Task: estimate the HSE06 (partly with r²SCAN force constants) result for ZnO (remark: the longest shear waves are probably too slow).
Answer: directionally averaged slow transverse sound velocity 2.52 km s⁻¹ and orientation-averaged fast shear wave velocity 2.87 km s⁻¹